Simulation summary

Crystal	Theory	Shortest adatom–Ga bond length at the saddle point of the hop with the lowest activation energy [Å]	z_TS − z_top(clean) for the lowest-barrier hop [Å]	q_Bader(TS), lowest-barrier hop [e]	abs(μ_spin) on the adatom (Hirshfeld, easiest-hop saddle) [μ_B]
single Rh atom adsorbed on clean GaAs(110)	r²SCAN+rVV10	2.43	-0.25	-0.16	0.79